First-principles data

formula & space group & system & functional & remark & result \\
\hline
SiI3OCH(CH2N(CH3)2)(CH3) adsorbed on Ni/Si-terminated NiSi(010) (axes b < a < c) & - & - & rev-vdW-DF2 & the surface itself rearranges & shortest interfacial N–Si bond, adsorbate N to surface Si 2.09 Å; shortest interfacial I–Ni bond, adsorbate I to surface Ni 2.69 Å; longest C-C bond length in the adsorbate 1.53 Å; max. C-N bond length (adsorbate) 1.51 Å; C-O bond length of the adsorbed species 1.44 Å; O-Si bond length of the adsorbed species 1.63 Å \\
Ag & #225 & freestanding [110]-oriented nanowire, 2.29 nm in diameter,, 69 atoms per period & PBEsol on rescaled r2SCAN geometries & not checked against measurements & per-atom excess energy E_exc vs. bulk (0 K) 0.204 eV per atom; excess energy per unit nominal surface area at 0 K 1.11 J/m² \\